Computed values

Within HSE, a Zr-on-Pt substitution (Zr_{Pt}) in L12 TiPt3 (No. 221) (1/24 substitution) (remark: doubtful) is found to have an average DOS within approximately ±0.4 eV of the Fermi level of 0.383 states/eV per atom. Mn2Pt10AsP (No. 139) was studied in HSE, where its average DOS within approximately ±0.4 eV of the Fermi level equals 0.333 states/eV per atom, its spin polarization near E_F equals 11.68 % and its highest spin magnetic moment among all atomic sites equals 4.426 μB. A Cd-on-In substitution (Cd_{In}) in D019 Ti3In (No. 194) (1/6 substitution) was studied in r²SCAN, where its average DOS within approximately ±0.4 eV of the Fermi level equals 1.169 states/eV per atom. LaZnHfAs3 (No. 11) was studied in r²SCAN, where its average DOS within approximately ±0.4 eV of the Fermi level equals 0.113 states/eV per atom. LuRhSn (No. 157) was studied in MS-PBEl, where its average DOS within approximately ±0.4 eV of the Fermi level equals 0.544 states/eV per atom.